1. C segregated to the coincidence interface between Rh(111) and TiN(001), 1 solute per 1.00 nm², 16:11 surface unit cell match, twist angle 4.3°, TiN strain 2.4% and -0.8%: RPBE (remark: not checked against measurements; an idealized interface, with no sites tried inside the TiN) ΔE_seg for the lowest-energy segregation site, bulk Rh interstitial reference (negative = attractive) -0.54 eV
2. elementary step AlH(CH3)2* + TiCl4* → AlH(CH3)2Cl* + TiCl3* on Al-terminated Al3Ti(110): harmonic transition-state theory on optB88-vdW//rev-vdW-DF2 (remark: the same calculation in rev-vdW-DF2 missed its lab check on barriers; the program warned about an electronic state) log10 of the forward rate constant in site⁻¹ s⁻¹ at 200 °C and unit coverages 8.9, log10 of the forward rate constant in site⁻¹ s⁻¹ at 300 °C and unit coverages 9.7, log10 of the forward rate constant in site⁻¹ s⁻¹ at 400 °C and unit coverages 10.3, log10 of the reverse rate coefficient in s⁻¹ per surface site at 300 °C, for unit coverages of the reacting species 11.5
3. AlHfAu2 [Fm-3m], cell and coordinates from the r²SCAN meta-GGA: LAK + Boltzmann transport with a constant mean free path (remark: the same calculation in r2SCAN missed its lab check; the lattice has imaginary phonons at 295 K in one or more functionals) single-band carrier concentration at 295 K from the absolute value of the mean R_H 1.71 ×10²² cm⁻³, Hall mobility per nanometre of carrier mean free path (T = 295 K) 2.68 cm²/Vs
4. the gas-phase dissociative electron attachment e⁻ + MoCpCl(CO) → MoCl(CO)⁻ + Cp: ωB97M-V//ωB97X-D3(BJ) (remark: not checked against measurements) thermochemical threshold E_th(0 K) 2.47 eV
5. O vacancy in the vicinity of the a-Al2O3/a-ZrO2 interface, depth 4.1 Å in a-ZrO2 from interface 2, site with 3 Zr bonds, Fermi level at the a-ZrO2 valence-band maximum, referenced to O2 molecules: r2SCAN (remark: one site in one model; not converged with the cell's size; a lower structure may be missing; not checked against measurements) formation energy (q = +2) -1.33 eV
6. amorphous oxide of In and Zn in the atomic ratio 1:2, metal atom (of those within 4 Å) whose 1s level changes most at interstitial H (charge +1): LAK ΔSCF on r2SCAN geometries (remark: not checked against measurements; a learned potential made the glass; without the cell's charged background, about 0.2 eV higher per unit of positive charge; some sites aren't minima in HSE06; some sites include a lasting rearrangement of the glass) average Zn 2p binding energy shift for 4 sites occupied by Zn, with respect to the Zn average in the defect-free film 0.38 eV, minimum Zn 2p core-level binding-energy shift over 4 Zn sites (relative to the Zn mean in the defect-free film) -0.05 eV, Zn 2p core-level binding energy shift relative to the Zn average in the defect-free film (maximum over 4 sites where the atom is Zn) 0.54 eV
7. interfacial Ti in the Mo(110)/Si3N4(0001) coincidence interface (beta polymorph of Si3N4), most stable solute position, Γ = 1/1.05 atoms/nm², 15:2 interface supercell, twisted by 19.5°, Si3N4 lattice strained 3.6% and 1.5%: r2SCAN (remark: an idealized interface, with no sites tried inside the Si3N4) d_min(Ti-N) at the Ti solute 2.05 angstrom, d_min(Ti-Si) at the Ti solute 2.58 angstrom, d_min(Ti-Mo) at the Ti solute 2.70 angstrom, Bader charge on the Ti solute atom 1.46 e, Voronoi polyhedral volume of the Ti solute atom 13.9 Å3
8. rearranged form of amorphous SiO2 with F, one impact of a neutral 5 eV H atom, incident along the normal, on a line that passes 0.56 Å from F 1.4 Å below the top and 0.92 Å from Si 2.3 Å below the top, slab at 0 K: r2SCAN molecular dynamics (remark: not checked against measurements; one trajectory, not a mean; a learned potential made the glass) kinetic energy of the reflected hydrogen atom 3.57 eV, fraction of incident energy retained by the reflected H 71.4 %, H reflection angle (from the surface normal) 46 °, θ_scat of reflected H (measured from the incident direction) 134 °